Computed values

At the PBEsol level, monoclinic Sn4AgAu (No. 12) shows a density of states N(E) averaged over approximately E_F ± 0.4 eV of 0.436 states/eV per atom.